Simulation summary

When the carbon-tungsten pair (CO–WIn) in c-indium sesquioxide (C1-symmetric defect with net charge +1) is calculated with r²SCAN, the length of the defect's C-W bond is 1.826 Å and the total spin magnetic moment is 0 Bohr magnetons.